Computed values

When the band of the O-H stretch of OH bonded to Sn (one mode per cell) at the reacting site after the step Sn-O-H* + HfCl4 → Sn-O-HfCl3* + HCl (earlier: SnCl4 binds at O-H and loses Cl as HCl, then H2O replaces the grafted group's Cl with OH, releasing HCl (three times)) on α-cristobalite SiO2(101) with 4.9 single silanols per nm² (1.6 nm² cell) is calculated with r²SCAN+rVV10 (remark: not checked against measurements; the product may have lower forms), the integrated IR absorption intensity per cell, polarised along the surface normal is 4.7 km/mol.
We ran GGA-PBEsol on Ca-doped polar orthorhombic Hf0.5Zr0.5O2 (Pca2₁) with Ca on 6.25% of cation sites and charge-compensating vacancies on 3.12% of O sites ((001) film at 0% biaxial strain, one quasi-random Hf15Zr15Ca2O62 cell, uniform polarization reversal with oxygen crossing the cation planes, through Pbcm) (remark: not checked against measurements) and found that its polarisation switching barrier is 144.6 meV per formula unit, its ΔE(reversed − initial), same dopant site occupancy is 1.1 meV per formula unit and its Ps along c (ΔP/2) is 63.9 μC/cm².
We ran DD-PBE0 on HSE06 geometries on v_O-Ga_Sn in rutile tin dioxide (space group #136) (charge +2, spin 1/2, about Cs symmetry, nucleus: Ga with 5 O at 1.84 to 2.19 Å, part of the defect, 2.19 Å from the atom with the most spin) and found that its ⁶⁹Ga quadrupole coupling constant is 38.3 MHz and its spin density integrated over the atom's Voronoi cell is -0.008 electrons.
When the cleavage of adsorbed SiCl2I into adsorbed SiClI and one Cl adatom on the Si-terminated (021) face of TiSi2 in the C49 structure (lattice constants ordered a < c < b) is calculated with harmonic transition-state theory on rev-vdW-DF2 (remark: this method missed its lab check on barriers; the surface itself rearranges; a bond is so stretched that an adsorbate may be little more than its pieces; further bonds break past the saddle), the base-10 logarithm of the forward reaction rate constant in s⁻¹ at 200 °C is 12.4, the base-10 logarithm of the forward reaction rate constant in s⁻¹ at 300 °C is 12.4 and the base-10 logarithm of the forward reaction rate constant in s⁻¹ at 400 °C is 12.4.
We ran r²SCAN with HSE06 band edges on P_i in ScAl7N8 (space group #8) (an ordered alloy) (remark: a lower state may be missing; the guest may have taken a host atom's site; not converged with the cell's size; a charge may not be stable; the host's gap may be too narrow) and found that its charge-state transition level (-/3-) under the CBM is 0.16 eV.
When the band of the bend of CH bonded to two C (mixed with the C-C stretch of CH bonded to two C; the 2nd highest in wavenumber of 9 such; one mode per cell) at the reacting site after the step OH* + aniline → NHPh* + H2O on hydroxylated (-111) surface of monoclinic HfO2 with 2.3 terminal OH/nm² and 2.3 bridging OH/nm² (1.3 nm² cell) is calculated with r²SCAN+rVV10 (remark: not checked against measurements; the product may have lower forms), the integrated IR absorption intensity per cell, polarised along the surface normal is 1.2 km/mol.
When one Br atom captured by the Rh monovacancy in rhodium silicide (space group #62) is calculated with r²SCAN (remark: not checked against measurements; the lowest interstitial has a host atom off its site, which may take a high barrier to reach; the small cell strains the interstitial, raising its energy), the log₁₀(N_vac/N_host) for a trapped Br fraction of 0.5 at T = 100 °C is -45.5, the log₁₀(N_vac/N_host) for a trapped Br fraction of 0.5 at T = 400 °C is -25.1 and the log₁₀(N_vac/N_host) for a trapped Br fraction of 0.5 at T = 800 °C is -15.6.
We ran r²SCAN+rVV10 on monoclinic (P21/c) HfO2 with Sc on 12.5% of the cation sites and W on 6.25% of the cation sites (stress-free, one quasi-random Hf26Sc4W2O64 cell) and found that its mean Born dynamical charge of Sc is 3.98 e, its mean Born dynamical charge of Hf is 5.18 e, its mean Born dynamical charge of W is 6.63 e and its mean Born dynamical charge of O is -2.56 e.
When a C atom (bonded to 3 H and C) of intact adsorbed EtI on bare (0001)-oriented cobalt surface (coverage 1.19 per nm²) is calculated with RPBE ΔSCF on r²SCAN+rVV10 geometries (remark: not checked against measurements; at best metastable, as a reacted form is lower; the hole is probably overscreened in this small cell), the core-level C 1s binding-energy shift (relative to C bonded to 3 H and C in gaseous EtI, after adding the adsorbate-free surface's work function) is -1.22 eV.
When the gas-phase abstraction Sc(acac)3 + OH → Sc(CH3C(O)CHC(CH2)O)(acac)2 + H2O (acac: acetylacetonate) is calculated with ωB97X-D3(BJ), the first product's Hirshfeld charge on scandium is 0.53 e, the r_O–H (new bond in product 2) is 0.96 Å, the Mayer's bond order for the new oxygen-hydrogen bond in the second-listed product is 1.00 and the O Hirshfeld charge (product 2) is -0.33 e.
We ran LAK on r²SCAN geometries on a Zn atom (bonded to 4 O; 3.92 Å from the defect) at interstitial H (charge +1; as a hydroxyl; nearest metals Zn at 2.4 Å, Zn at 2.4 Å, Zn at 2.5 Å, Zn at 2.6 Å and Zn at 2.8 Å) in amorphous Ga-Zn mixed oxide with a molar Ga-to-Zn ratio of 1:5 (remark: such values missed their lab check; a learned potential made the glass; includes a lasting rearrangement of the glass; the sign means little, as η is near 1) and found that its C_Q(⁶⁷Zn) is 18.0 MHz.
We ran r²SCAN on Zr on Al's site next to interstitial H in wurtzite AlN (space group P63mc) (charge 0, Cs symmetry, local vibrational mode: the highest of 3, mainly a stretch of Zr-H) and found that its ν_harm is 1859 cm⁻¹ and its harmonic frequency with the defect's H replaced by D is 1326 cm⁻¹.